According to DFT-r2SCAN, antimony diffusing by the vacancy mechanism in Ni<sub>2</sub>Al<sub>3</sub> (P-3m1, no. 164) (starting from Sb on Ni's site and a vacancy of Ni, whose lowest pair has Sb moved to Al's site) has a magnetic moment of Sb in the lowest-energy state of 0 μ_B, a ΔV<sub>rel</sub> (ground state) of 11.6 Å3, a nearest antimony-nickel separation in the lowest-energy state of 2.65 angstrom and a nearest antimony-aluminum separation in the lowest-energy state of 2.75 angstrom.